Relaxed structures from a DFT study of W on Al's site in GaAl3P4 (P-43m)

They can include metastable forms and reference structures, such as a clean host or a free molecule. Learned potentials proposed many of the starting structures, and made any amorphous part.

A periodic cell (Al35Ga12P48W, atomic moments summing to 0.8 μB), relaxed in r2SCAN with forces of up to 0.15 eV/Å left:
96
Lattice="5.4726 10.9453 5.4726 5.4726 5.4726 -10.9453 -5.4726 10.9453 -5.4726" pbc="T T T"
P 1.346 17.807 -15.039
Al 0.002 13.683 -13.682
Al 2.734 16.416 -13.679
P 1.369 15.051 -12.314
P 4.09 23.26 -12.319
Al 2.738 13.682 -10.951
Ga 0.004 10.948 -10.943
Al -2.732 13.677 -10.944
Ga -0.004 16.405 -10.93
Ga 5.468 16.424 -10.948
Al 2.739 19.148 -10.94
P 4.124 9.565 -9.569
P 1.384 12.308 -9.571
P -1.374 15.037 -9.563
P 4.101 15.051 -9.58
P 1.37 17.79 -9.576
P 4.102 20.526 -9.577
P 6.84 23.257 -9.574
W 5.469 8.21 -8.201
Al 2.742 10.943 -8.192
Al 0.002 13.672 -8.205
Al 5.473 13.687 -8.21
Al 2.734 16.417 -8.211
Al 5.474 19.155 -8.21
Al 2.732 21.889 -8.208
P 6.825 9.571 -6.852
P 4.123 6.851 -6.845
P 1.366 9.572 -6.846
P -1.373 12.311 -6.843
P 4.105 12.324 -6.842
P 1.369 15.048 -6.845
P 6.841 15.052 -6.84
P 4.101 17.789 -6.846
P 1.368 20.519 -6.842
P 6.845 20.525 -6.842
P 4.105 23.259 -6.847
Ga 0.003 5.479 -5.472
Al 2.735 8.221 -5.469
Ga 0.001 10.944 -5.475
Ga 5.47 10.954 -5.461
Al -2.734 13.693 -5.48
Al 2.736 13.683 -5.473
Al 8.208 13.686 -5.469
Ga -0.002 16.414 -5.476
Ga 5.474 16.424 -5.47
Al 8.208 19.144 -5.481
Al 2.736 19.153 -5.472
P 1.376 6.847 -4.102
P -1.376 9.581 -4.109
P 4.103 9.575 -4.099
P 1.373 12.312 -4.104
P 6.843 12.324 -4.097
P -1.368 15.043 -4.104
P 9.579 15.05 -4.106
P 4.105 15.05 -4.105
P 1.37 17.781 -4.108
P 6.85 17.79 -4.1
P 4.106 20.522 -4.106
Al -2.731 5.47 -2.74
Al 2.736 5.469 -2.735
Al 0.001 8.218 -2.742
Al 5.472 8.206 -2.735
Al 2.736 10.941 -2.735
Al 0.004 13.679 -2.738
Al 5.476 13.689 -2.733
Al 2.737 16.415 -2.737
Al 8.211 16.41 -2.742
Al -0.003 19.144 -2.744
Al 5.471 19.151 -2.739
Al 2.736 21.886 -2.74
P 1.367 4.105 -1.375
P 4.098 6.843 -1.37
P -1.369 6.85 -1.381
P 1.366 9.58 -1.367
P -1.376 12.319 -1.377
P 4.103 12.318 -1.374
P 1.37 15.048 -1.37
P 6.847 15.052 -1.363
P 4.101 17.789 -1.371
P 1.373 20.505 -1.385
Ga 0.005 5.485 -0.014
Al 2.734 8.211 -0.001
Ga 5.472 10.946 -0.001
Al 2.738 13.68 0.001
Ga -0.003 16.419 -0.005
Al 2.733 19.15 0.001
Ga 0.009 21.877 -0.012
P 1.368 6.849 1.369
P 4.104 9.575 1.366
P 1.371 12.313 1.371
P 6.844 12.315 1.368
P 4.108 15.049 1.365
Al 2.737 5.472 2.72
Al 2.74 10.943 2.736
Al 5.474 13.679 2.734
P 4.106 12.313 4.099

A periodic cell (Al35Ga12P48W, charge +2, atomic moments summing to 0.8 μB), relaxed in r2SCAN:
96
Lattice="5.4726 10.9453 5.4726 5.4726 5.4726 -10.9453 -5.4726 10.9453 -5.4726" pbc="T T T"
P 1.324 17.785 -15.044
Al 2.768 16.398 -13.635
P 1.374 15.034 -12.315
P 4.094 23.255 -12.308
Al 2.755 13.681 -10.934
Ga 0.062 16.381 -10.896
Al 2.764 19.116 -10.923
P 4.171 9.575 -9.557
P 1.377 12.305 -9.579
P -1.366 15.045 -9.578
P 4.107 15.058 -9.574
P 1.377 17.796 -9.556
P 4.095 20.53 -9.585
W 5.48 8.2 -8.203
Al 2.714 10.969 -8.163
Al 0.008 13.685 -8.194
Al 5.477 13.702 -8.207
Al 2.752 16.418 -8.192
Al 5.473 19.148 -8.211
Al 0.003 19.159 -8.189
Al 2.734 21.885 -8.2
Al 5.473 24.609 -8.209
P 6.786 9.59 -6.857
P 4.152 6.843 -6.841
P 1.356 9.58 -6.843
P -1.39 12.31 -6.839
P 4.101 12.335 -6.846
P 1.37 15.057 -6.837
P 6.843 15.06 -6.84
P 4.101 17.803 -6.835
P 1.369 20.525 -6.837
P 6.853 20.529 -6.834
P 4.101 23.261 -6.842
Ga -0.006 10.958 -5.464
Al -2.707 13.734 -5.495
Al 2.735 13.699 -5.462
Al 8.194 13.68 -5.482
Ga 0.008 16.432 -5.476
Ga 5.464 16.421 -5.481
Ga 10.884 16.38 -5.521
Al 8.183 19.114 -5.495
Al 2.729 19.159 -5.465
Ga 5.466 21.888 -5.473
Al 2.738 24.624 -5.476
Al 2.711 8.262 -5.447
Ga 5.419 10.999 -5.425
P 1.377 6.843 -4.12
P -1.38 9.584 -4.108
P 4.106 9.578 -4.09
P 1.375 12.315 -4.109
P 6.85 12.318 -4.096
P -1.354 15.049 -4.101
P 9.573 15.037 -4.102
P 4.11 15.06 -4.103
P 1.371 17.787 -4.098
P 6.829 17.801 -4.099
P 4.101 20.529 -4.104
Al -2.704 16.443 -2.78
Al 8.183 16.402 -2.783
Al 2.752 5.484 -2.743
Al 0.012 8.227 -2.737
Al 2.736 10.959 -2.725
Al 0.024 13.685 -2.737
Al 5.471 13.692 -2.736
Al 2.736 16.416 -2.734
Al -0.012 19.149 -2.749
Al 5.451 19.161 -2.734
Al 2.722 21.885 -2.743
P 1.373 4.107 -1.385
P -1.369 6.842 -1.38
P 4.099 6.848 -1.367
P 1.371 9.588 -1.367
P -1.356 12.326 -1.375
P 4.112 12.321 -1.37
P 1.37 15.053 -1.367
P 6.857 15.062 -1.37
P 4.099 17.791 -1.371
P 1.359 20.517 -1.368
Ga 0.062 5.526 -0.045
Al 2.747 8.228 -0.003
Ga 0.009 10.949 0.01
Ga 5.476 10.95 0
Al 2.743 13.686 -0.007
Ga 0.005 16.416 -0.002
Ga 5.468 16.422 -0.011
Al 2.731 19.15 -0.002
P 1.377 6.861 1.375
P 4.105 9.589 1.369
P 1.374 12.328 1.363
P 6.845 12.32 1.368
P 4.108 15.057 1.361
P 1.371 17.788 1.367
Al 2.724 10.946 2.723
Al 5.475 13.688 2.714
Al 2.739 16.413 2.725
P 4.099 12.329 4.083

A periodic cell (Al17Ga6P24W, charge +2, net moment 1 μB), relaxed in HSE06 with forces of up to 0.14 eV/Å left:
48
Lattice="-5.4726 -5.4726 5.4726 -5.4726 5.4726 5.4726 -5.4726 0 -10.9453" pbc="T T T"
P -6.788 1.356 -6.866
Al -8.194 -2.696 -5.493
Al -8.221 2.782 -5.46
Ga -5.404 -0.04 -5.437
P -9.64 -4.111 -4.076
P -12.267 -1.359 -4.094
P -6.832 -1.384 -4.107
P -9.557 1.368 -4.118
Al -8.169 0.019 -2.782
W -10.95 -2.724 -2.734
Al -13.717 0.02 -2.696
Al -2.736 -0.007 -2.741
Al -10.939 2.736 -2.744
Al -5.469 2.728 -2.71
P -9.622 -1.36 -1.386
P -4.093 -1.376 -1.376
P -12.325 1.378 -1.367
P -6.846 1.352 -1.366
P -9.569 4.081 -1.371
Al -8.182 -2.785 0.011
Ga -10.994 0.04 0.045
Ga -5.468 -0.019 -0.017
Al -8.197 2.722 0.004
P -6.849 -1.371 1.348
P -9.574 -4.092 1.379
P -12.312 -1.375 1.385
P -9.563 1.359 1.368
P -4.12 1.368 1.367
P -6.848 4.099 1.366
Al -5.47 -2.744 2.704
Al -8.207 -0.02 2.731
Al -2.758 -0.022 2.674
Al -10.921 2.728 2.736
Al -5.498 2.725 2.727
Al -13.658 -0.022 2.787
P -6.839 -4.095 4.082
P -9.563 -1.37 4.116
P -4.098 -1.377 4.083
P -12.298 1.367 4.095
P -6.855 1.357 4.099
P -4.117 4.089 4.095
Ga -5.421 0.037 5.416
Ga -5.538 5.435 5.428
Al -8.232 -2.787 5.45
Ga -10.947 -0.018 5.477
Al -8.219 2.723 5.463
P -9.569 1.35 6.832
P -6.844 4.081 6.836

A periodic cell (Al17Ga6P24W, charge +1, net moment 2 μB), relaxed in HSE06:
48
Lattice="-5.4726 -5.4726 5.4726 -5.4726 5.4726 5.4726 -5.4726 0 -10.9453" pbc="T T T"
P -6.847 1.359 -6.832
Al -8.196 -2.705 -5.491
Al -8.226 2.767 -5.453
Ga -5.437 -0.023 -5.448
P -9.58 -4.109 -4.108
P -6.84 -1.37 -4.099
P -9.575 1.374 -4.106
Al -8.188 0.024 -2.759
W -10.951 -2.731 -2.733
Al -2.737 -0.007 -2.737
Al -10.947 2.739 -2.736
Al -5.472 2.733 -2.727
P -9.575 -1.359 -1.361
P -4.102 -1.372 -1.371
P -12.319 1.376 -1.365
P -6.84 1.365 -1.363
P -9.575 4.09 -1.365
Al -8.189 -2.763 0.019
Ga -10.974 0.026 0.029
Ga -5.473 -0.012 -0.005
Al -8.203 2.731 0.005
P -9.575 -4.101 1.378
P -12.316 -1.366 1.379
P -6.845 -1.367 1.368
P -9.57 1.368 1.372
P -4.115 1.367 1.366
P -6.843 4.102 1.369
Al -5.475 -2.74 2.726
Al -8.21 -0.008 2.736
Al -2.75 -0.014 2.701
Al -10.939 2.733 2.74
Al -5.482 2.733 2.733
Al -13.671 -0.013 2.771
P -6.846 -4.1 4.094
P -9.574 -1.368 4.104
P -4.104 -1.367 4.094
P -12.306 1.367 4.107
P -6.85 1.366 4.101
P -4.109 4.103 4.101
Ga -5.444 0.026 5.442
Ga -5.512 5.451 5.447
Al -8.231 -2.764 5.454
Ga -10.946 -0.012 5.474
Al -8.217 2.73 5.468
P -6.846 -1.357 6.834
P -9.581 1.365 6.835
P -6.845 4.091 6.837
Al -8.233 0.025 8.232

A periodic cell (Al17Ga6P24W, net moment 1 μB), relaxed in HSE06:
48
Lattice="-5.4726 -5.4726 5.4726 -5.4726 5.4726 5.4726 -5.4726 0 -10.9453" pbc="T T T"
P -6.832 1.36 -6.852
Al -8.209 -2.732 -5.48
Ga -5.477 -0.023 -5.464
Al -8.206 2.743 -5.475
P -9.591 -4.11 -4.1
P -12.302 -1.377 -4.102
P -6.847 -1.389 -4.091
P -9.569 1.372 -4.114
P -4.101 1.36 -4.107
Al -8.202 0.008 -2.75
W -10.944 -2.736 -2.734
Al -5.475 -2.742 -2.722
Al -13.681 0.006 -2.731
Al -2.733 -0.001 -2.739
Al -10.941 2.73 -2.743
Al -5.465 2.729 -2.74
P -9.582 -1.372 -1.377
P -4.096 -1.374 -1.37
P -12.314 1.376 -1.369
P -6.841 1.37 -1.374
P -9.577 4.091 -1.37
Al -8.207 -2.754 0
Ga -10.942 0.011 0.008
Ga -5.474 -0.008 -0.01
Al -8.212 2.728 -0.002
P -12.306 -1.376 1.369
P -6.847 -1.374 1.362
P -9.578 1.376 1.382
P -4.1 1.357 1.36
P -6.846 4.101 1.36
Al -5.476 -2.741 2.73
Al -13.68 -0.018 2.739
Al -8.208 -0.004 2.731
Al -2.741 -0.018 2.725
Al -5.473 2.73 2.714
P -6.837 -4.109 4.099
P -9.569 -1.374 4.1
P -4.11 -1.377 4.1
P -12.318 1.353 4.104
P -6.843 1.376 4.084
P -4.097 4.083 4.078
Al -8.208 -2.753 5.464
Ga -10.94 -0.006 5.472
Ga -5.474 0.012 5.455
Al -8.204 2.73 5.47
Ga -5.466 5.447 5.454
P -9.572 1.368 6.841
P -6.839 4.093 6.838

A periodic cell (Al17Ga6P24W, charge -2, net moment 1 μB), relaxed in HSE06:
48
Lattice="-5.4726 -5.4726 5.4726 -5.4726 5.4726 5.4726 -5.4726 0 -10.9453" pbc="T T T"
Al -8.229 -0.016 -8.186
P -6.878 1.37 -6.846
Al -8.213 -2.749 -5.475
Ga -5.518 -0.018 -5.487
Al -8.226 2.723 -5.492
P -9.562 -4.092 -4.112
P -12.307 -1.417 -4.069
P -6.853 -1.394 -4.086
P -9.591 1.367 -4.105
P -4.108 1.358 -4.126
Al -5.475 2.731 -2.761
W -10.962 -2.798 -2.742
Al -5.483 -2.746 -2.727
Al -8.243 -0.023 -2.738
Al -2.747 0.007 -2.748
Al -10.959 2.722 -2.747
P -9.603 -1.42 -1.425
P -4.112 -1.366 -1.369
P -12.319 1.365 -1.386
P -6.857 1.378 -1.393
P -9.584 4.1 -1.385
Al -8.227 -2.724 -0.025
Ga -16.394 -0.01 0.002
Ga -10.925 -0.033 -0.044
Ga -5.497 0.009 -0.008
Al -8.227 2.736 -0.015
P -12.316 -1.389 1.342
P -6.85 4.108 1.35
P -6.861 -1.373 1.372
P -1.387 -1.369 1.367
P -9.594 1.379 1.367
P -4.112 1.352 1.357
Al -5.494 -2.745 2.742
Al -13.687 -0.018 2.695
Al -8.219 0.021 2.727
Al -5.482 2.727 2.711
P -6.862 -4.115 4.107
P -9.578 -1.375 4.082
P -4.126 -1.391 4.111
P -12.331 1.352 4.096
P -6.844 1.378 4.087
P -4.117 4.083 4.072
Al -8.21 -2.725 5.481
Ga -10.942 0.01 5.458
Ga -5.508 -0.031 5.497
Al -8.212 2.734 5.471
P -9.584 1.376 6.846
Al -8.195 -0.023 8.189

A periodic cell (Al17Ga6P24W, charge -1, net moment 2 μB), relaxed in HSE06:
48
Lattice="-5.4726 -5.4726 5.4726 -5.4726 5.4726 5.4726 -5.4726 0 -10.9453" pbc="T T T"
P -6.846 -1.364 -9.567
P -9.587 -1.381 -6.824
P -6.891 1.375 -6.839
Al -8.194 -2.733 -5.466
Ga -5.5 -0.002 -5.483
Al -8.227 2.74 -5.48
Ga -10.967 -0.016 -5.447
P -9.533 -4.092 -4.101
P -12.328 -1.393 -4.071
P -6.834 -1.381 -4.084
P -9.578 1.374 -4.098
P -4.104 1.366 -4.113
W -10.951 -2.774 -2.733
Al -13.682 -0.004 -2.731
Al -8.211 -0.004 -2.742
Al -2.738 0.01 -2.737
Al -10.948 2.728 -2.737
P -9.562 -1.395 -1.404
P -4.102 -1.361 -1.362
P -12.314 1.374 -1.373
P -6.844 1.385 -1.382
P -9.576 4.107 -1.377
Al -8.208 -2.739 -0.011
Ga -16.394 0.003 0.012
Ga -10.92 -0.016 -0.029
Ga -5.487 0.008 -0.004
Al -8.216 2.744 -0.007
P -12.306 -1.378 1.35
P -6.852 -1.366 1.373
P -9.579 1.38 1.371
P -4.114 1.363 1.369
P -6.844 4.113 1.362
Al -10.939 -2.73 2.724
Al -5.482 -2.732 2.748
Al -13.663 -0.01 2.724
Al -8.21 0.018 2.736
Al -2.759 -0.01 2.749
Al -10.938 2.735 2.747
Al -5.482 2.736 2.727
P -6.848 -4.106 4.112
P -9.567 -1.367 4.098
P -12.308 1.362 4.104
P -6.84 1.379 4.102
P -4.117 4.095 4.087
Al -8.212 -2.738 5.485
Ga -10.932 0.008 5.473
Al -8.204 2.744 5.481
P -9.577 1.384 6.853

A periodic cell (Al17Ga6P24W, net moment 3 μB), relaxed in HSE06:
48
Lattice="-5.4726 -5.4726 5.4726 -5.4726 5.4726 5.4726 -5.4726 0 -10.9453" pbc="T T T"
P -6.85 -1.36 -9.562
P -9.586 -1.384 -6.827
P -6.92 1.37 -6.818
Al -8.172 -2.722 -5.486
Ga -10.95 -0.017 -5.452
Ga -5.462 0.008 -5.484
Al -8.25 2.752 -5.457
P -9.509 -4.095 -4.119
P -6.82 -1.366 -4.107
P -9.587 1.367 -4.092
Al -8.189 0.007 -2.756
W -10.954 -2.782 -2.731
Al -2.738 -0.002 -2.737
Al -10.946 2.736 -2.737
P -9.541 -1.384 -1.399
P -4.105 -1.367 -1.365
P -12.306 1.369 -1.38
P -6.84 1.381 -1.381
P -9.569 4.111 -1.383
Al -8.188 -2.747 -0.004
Ga -10.94 -0.017 -0.024
Ga -5.485 0.003 -0.005
Ga -0.013 0.011 0.011
Al -8.21 2.741 -0.008
P -9.567 -4.1 1.364
P -12.305 -1.381 1.355
P -6.847 -1.368 1.372
P -9.572 1.362 1.354
P -4.125 1.371 1.375
P -6.843 4.107 1.365
Al -10.936 -2.734 2.73
Al -5.484 -2.736 2.743
Al -13.647 -0.008 2.736
Al -8.209 0.006 2.735
Al -2.775 -0.009 2.735
Al -10.927 2.734 2.728
Al -5.495 2.734 2.743
P -6.855 -4.1 4.108
P -9.571 -1.367 4.099
P -12.295 1.37 4.098
P -6.849 1.362 4.12
P -4.13 4.106 4.107
Al -8.232 -2.746 5.476
Ga -10.935 0.002 5.475
Al -8.21 2.742 5.482
P -6.879 -1.381 6.87
P -9.58 1.38 6.852
Al -8.232 0.007 8.229

A periodic cell (Al17Ga6P24W, charge +3), relaxed in DD-RSH-CAM with forces of up to 0.14 eV/Å left:
48
Lattice="-5.4726 -5.4726 5.4726 -5.4726 5.4726 5.4726 -5.4726 0 -10.9453" pbc="T T T"
P -6.789 1.412 -6.882
Al -8.181 -2.666 -5.51
Ga -10.875 0.06 -5.541
Ga -5.368 -0.049 -5.411
Al -8.238 2.808 -5.435
P -9.64 -4.056 -4.059
P -12.279 -1.394 -4.076
P -6.838 -1.371 -4.103
P -9.563 1.378 -4.108
P -12.321 4.08 -4.095
Al -8.164 0.039 -2.789
W -10.949 -2.714 -2.732
Al -13.729 0.04 -2.684
Al -2.735 -0.011 -2.736
Al -10.945 2.739 -2.738
Al -5.48 2.732 -2.693
P -9.614 -1.389 -1.392
P -4.087 -1.384 -1.382
P -6.849 1.346 -1.355
P -12.331 1.384 -1.366
P -9.572 4.081 -1.377
Al -8.163 -2.799 0.035
Ga -5.458 -0.024 -0.016
Al -8.195 2.726 0.003
Ga -11.018 0.062 0.066
P -9.577 -4.077 1.399
P -12.32 -1.368 1.399
P -6.846 -1.365 1.35
P -9.542 1.354 1.367
P -4.128 1.381 1.384
P -6.858 4.091 1.379
Al -5.467 -2.74 2.692
Al -8.211 -0.035 2.736
Al -2.768 -0.022 2.66
Al -10.913 2.728 2.725
Al -5.51 2.729 2.746
Al -13.652 -0.02 2.813
P -6.841 -4.073 4.076
P -9.574 -1.367 4.121
P -4.1 -1.371 4.079
P -12.294 1.383 4.09
P -6.877 1.352 4.106
P -4.112 4.101 4.103
Al -8.259 -2.8 5.438
Ga -5.581 5.421 5.408
Ga -10.962 -0.022 5.484
Al -8.224 2.725 5.469
P -9.571 1.348 6.827

A periodic cell (Al17Ga6P24W, charge +2, net moment 1 μB), relaxed in DD-RSH-CAM with forces of up to 0.12 eV/Å left:
48
Lattice="-5.4726 -5.4726 5.4726 -5.4726 5.4726 5.4726 -5.4726 0 -10.9453" pbc="T T T"
P -6.793 1.355 -6.873
Al -8.196 -2.698 -5.494
Al -8.22 2.78 -5.46
Ga -5.405 -0.038 -5.437
P -9.635 -4.111 -4.069
P -12.275 -1.359 -4.088
P -6.836 -1.388 -4.105
P -9.556 1.37 -4.116
Al -8.166 0.022 -2.784
W -10.95 -2.722 -2.734
Al -13.719 0.023 -2.694
Al -2.736 -0.007 -2.741
Al -10.939 2.737 -2.744
Al -5.468 2.729 -2.71
P -9.614 -1.359 -1.392
P -4.09 -1.379 -1.379
P -12.326 1.38 -1.369
P -6.848 1.356 -1.369
P -9.567 4.078 -1.372
Al -8.183 -2.785 0.012
Ga -10.993 0.038 0.044
Ga -5.467 -0.018 -0.017
Al -8.197 2.722 0.004
P -9.572 -4.09 1.383
P -12.314 -1.379 1.388
P -6.851 -1.373 1.35
P -9.559 1.36 1.371
P -4.117 1.372 1.369
P -6.851 4.096 1.369
Al -5.471 -2.743 2.703
Al -8.207 -0.021 2.731
Al -2.759 -0.024 2.673
Al -10.921 2.728 2.735
Al -5.499 2.725 2.728
Al -13.657 -0.024 2.789
P -6.841 -4.092 4.079
P -9.561 -1.372 4.114
P -4.097 -1.381 4.08
P -12.301 1.371 4.092
P -6.859 1.359 4.097
P -4.113 4.085 4.093
Al -8.231 -2.787 5.45
Ga -5.422 0.035 5.416
Ga -5.537 5.436 5.428
Ga -10.949 -0.017 5.477
Al -8.218 2.723 5.463
P -9.568 1.354 6.834
P -6.845 4.078 6.838

A periodic cell (Al17Ga6P24W, charge +1, net moment 2 μB), relaxed in DD-RSH-CAM:
48
Lattice="-5.4726 -5.4726 5.4726 -5.4726 5.4726 5.4726 -5.4726 0 -10.9453" pbc="T T T"
P -6.853 1.364 -6.836
Al -8.196 -2.704 -5.49
Al -8.226 2.767 -5.453
Ga -5.436 -0.024 -5.449
P -9.575 -4.104 -4.103
P -6.846 -1.375 -4.093
P -9.57 1.379 -4.101
Al -8.188 0.026 -2.759
W -10.951 -2.731 -2.733
Al -2.737 -0.006 -2.737
Al -10.948 2.739 -2.736
Al -5.473 2.733 -2.727
P -6.839 -4.1 -1.371
P -9.569 -1.365 -1.367
P -4.096 -1.378 -1.377
P -12.325 1.381 -1.37
P -6.846 1.371 -1.368
P -9.569 4.084 -1.371
Al -8.19 -2.763 0.019
Ga -10.974 0.025 0.028
Ga -5.473 -0.013 -0.006
Al -8.203 2.731 0.005
P -9.57 -4.096 1.383
P -12.322 -1.371 1.385
P -6.85 -1.372 1.374
P -9.565 1.373 1.377
P -4.11 1.372 1.371
P -6.849 4.097 1.375
Al -5.475 -2.74 2.726
Al -8.21 -0.007 2.736
Al -2.751 -0.013 2.701
Al -10.939 2.733 2.74
Al -5.483 2.733 2.733
Al -13.671 -0.012 2.771
P -6.851 -4.095 4.09
P -9.568 -1.374 4.098
P -4.098 -1.373 4.088
P -6.855 1.371 4.097
P -4.103 4.097 4.095
Ga -5.444 0.025 5.441
Ga -5.511 5.451 5.446
Al -8.231 -2.763 5.454
Ga -10.946 -0.013 5.473
Al -8.217 2.73 5.468
P -6.852 -1.363 6.84
P -9.575 1.37 6.84
P -6.851 4.086 6.843
Al -8.233 0.026 8.232

A periodic cell (Al17Ga6P24W, net moment 1 μB), relaxed in DD-RSH-CAM:
48
Lattice="-5.4726 -5.4726 5.4726 -5.4726 5.4726 5.4726 -5.4726 0 -10.9453" pbc="T T T"
P -6.837 1.362 -6.854
Al -8.208 -2.733 -5.481
Ga -5.478 -0.022 -5.465
Al -8.207 2.742 -5.474
P -9.586 -4.108 -4.098
P -12.308 -1.379 -4.101
P -6.849 -1.392 -4.089
P -9.567 1.373 -4.111
P -4.099 1.362 -4.105
W -10.944 -2.735 -2.734
Al -5.475 -2.742 -2.721
Al -13.682 0.007 -2.732
Al -8.2 0.009 -2.75
Al -2.733 0 -2.739
Al -10.941 2.731 -2.743
Al -5.465 2.729 -2.741
P -9.576 -1.374 -1.379
P -4.093 -1.376 -1.372
P -12.316 1.378 -1.373
P -6.843 1.373 -1.377
P -9.574 4.089 -1.372
Al -8.206 -2.754 0.001
Ga -10.941 0.01 0.008
Ga -5.474 -0.008 -0.01
Al -8.212 2.729 -0.002
P -12.308 -1.379 1.371
P -6.85 -1.376 1.366
P -9.575 1.379 1.385
P -4.097 1.359 1.363
P -6.848 4.099 1.362
Al -5.476 -2.741 2.73
Al -13.679 -0.018 2.739
Al -8.208 -0.004 2.731
Al -2.742 -0.018 2.725
Al -5.473 2.73 2.714
P -6.84 -4.107 4.097
P -9.566 -1.377 4.096
P -4.108 -1.38 4.099
P -12.32 1.356 4.101
P -6.845 1.379 4.081
P -4.094 4.08 4.076
Al -8.209 -2.753 5.463
Ga -10.939 -0.006 5.472
Ga -5.475 0.011 5.455
Al -8.204 2.73 5.47
Ga -5.465 5.448 5.454
P -9.57 1.372 6.843
P -6.841 4.09 6.84

A periodic cell (Al17Ga6P24W, charge -2, net moment 1 μB), relaxed in DD-RSH-CAM:
48
Lattice="-5.4726 -5.4726 5.4726 -5.4726 5.4726 5.4726 -5.4726 0 -10.9453" pbc="T T T"
Al -8.23 -0.016 -8.186
P -6.881 1.373 -6.85
Al -8.212 -2.749 -5.475
Ga -5.519 -0.017 -5.489
Al -8.228 2.723 -5.492
P -9.559 -4.088 -4.108
P -12.314 -1.42 -4.069
P -6.855 -1.396 -4.085
P -9.588 1.369 -4.101
P -4.106 1.36 -4.125
Al -5.475 2.73 -2.761
W -10.962 -2.793 -2.742
Al -5.483 -2.746 -2.727
Al -8.241 -0.023 -2.737
Al -2.747 0.008 -2.748
Al -10.959 2.722 -2.747
P -9.596 -1.423 -1.425
P -4.109 -1.369 -1.372
P -12.322 1.367 -1.389
P -6.859 1.382 -1.395
P -9.582 4.098 -1.387
Al -8.223 -2.725 -0.022
Ga -16.393 -0.009 0.003
Ga -10.926 -0.035 -0.046
Ga -5.497 0.009 -0.009
Al -8.227 2.736 -0.014
P -12.319 -1.393 1.344
P -6.862 -1.374 1.376
P -1.389 -1.371 1.369
P -9.594 1.379 1.368
P -4.11 1.353 1.36
P -6.853 4.105 1.353
Al -5.494 -2.746 2.741
Al -13.686 -0.018 2.696
Al -8.219 0.023 2.727
Al -5.482 2.726 2.711
P -6.864 -4.113 4.105
P -9.576 -1.376 4.078
P -4.124 -1.394 4.109
P -12.333 1.354 4.093
P -6.843 1.378 4.086
P -4.115 4.081 4.07
Al -8.214 -2.726 5.479
Ga -10.942 0.01 5.458
Ga -5.507 -0.032 5.499
Al -8.211 2.733 5.47
P -9.582 1.38 6.848
Al -8.198 -0.021 8.189

A periodic cell (Al17Ga6P24W, charge -1, net moment 2 μB), relaxed in DD-RSH-CAM:
48
Lattice="-5.4726 -5.4726 5.4726 -5.4726 5.4726 5.4726 -5.4726 0 -10.9453" pbc="T T T"
P -6.848 -1.365 -9.565
P -9.585 -1.385 -6.825
P -6.899 1.377 -6.841
Al -8.191 -2.734 -5.468
Ga -5.502 0 -5.485
Al -8.23 2.74 -5.478
Ga -10.968 -0.017 -5.445
P -9.526 -4.088 -4.099
P -12.334 -1.396 -4.069
P -6.836 -1.383 -4.083
P -9.576 1.375 -4.094
W -10.952 -2.775 -2.733
Al -8.208 -0.003 -2.741
Al -2.738 0.01 -2.737
Al -10.948 2.728 -2.737
P -9.555 -1.398 -1.406
P -4.099 -1.363 -1.365
P -12.315 1.374 -1.378
P -6.846 1.389 -1.384
P -9.574 4.106 -1.379
Al -8.206 -2.738 -0.009
Ga -16.392 0.005 0.014
Ga -10.92 -0.018 -0.031
Ga -5.488 0.008 -0.004
Al -8.217 2.745 -0.007
P -9.574 -4.105 1.361
P -12.308 -1.382 1.351
P -6.854 -1.368 1.377
P -9.578 1.381 1.372
P -4.112 1.365 1.372
P -6.847 4.11 1.364
Al -10.939 -2.73 2.723
Al -5.483 -2.733 2.748
Al -13.661 -0.011 2.724
Al -8.209 0.019 2.736
Al -2.762 -0.01 2.749
Al -10.938 2.735 2.747
Al -5.482 2.736 2.727
P -6.85 -4.104 4.11
P -9.565 -1.369 4.095
P -12.31 1.365 4.101
P -6.841 1.38 4.101
P -4.115 4.093 4.085
Al -8.214 -2.738 5.484
Ga -10.932 0.008 5.474
Al -8.203 2.744 5.481
P -9.575 1.388 6.855
Al -8.212 -0.003 8.213

A periodic cell (Al17Ga6P24W, net moment 3 μB), relaxed in DD-RSH-CAM:
48
Lattice="-5.4726 -5.4726 5.4726 -5.4726 5.4726 5.4726 -5.4726 0 -10.9453" pbc="T T T"
P -6.852 -1.362 -9.56
P -9.585 -1.388 -6.829
P -6.933 1.372 -6.818
Ga -10.956 -5.458 -5.459
Al -8.168 -2.722 -5.489
Ga -5.463 0.011 -5.487
Al -8.254 2.753 -5.454
Ga -10.951 -0.019 -5.449
P -9.497 -4.092 -4.119
P -6.821 -1.367 -4.106
P -9.586 1.368 -4.087
Al -8.185 0.009 -2.756
W -10.954 -2.786 -2.73
Al -2.738 -0.002 -2.737
Al -10.946 2.737 -2.737
P -9.532 -1.386 -1.402
P -4.102 -1.37 -1.368
P -12.307 1.37 -1.385
P -6.841 1.385 -1.383
P -9.567 4.109 -1.385
Al -8.186 -2.747 -0.003
Ga -10.939 -0.019 -0.027
Ga -5.485 0.002 -0.005
Al -8.21 2.741 -0.008
P -9.564 -4.098 1.366
P -12.307 -1.385 1.357
P -6.849 -1.37 1.376
P -9.57 1.363 1.355
P -4.124 1.373 1.377
P -6.846 4.103 1.368
Al -10.935 -2.734 2.729
Al -5.485 -2.736 2.744
Al -13.645 -0.009 2.736
Al -8.209 0.007 2.735
Al -2.777 -0.011 2.735
Al -10.927 2.734 2.727
Al -5.495 2.734 2.744
P -6.858 -4.098 4.106
P -9.569 -1.369 4.096
P -12.297 1.373 4.095
P -6.85 1.363 4.118
P -4.129 4.105 4.105
Al -8.233 -2.746 5.475
Ga -10.936 0.002 5.475
Al -8.209 2.742 5.482
P -6.887 -1.384 6.873
P -9.579 1.384 6.854
Al -8.235 0.009 8.229
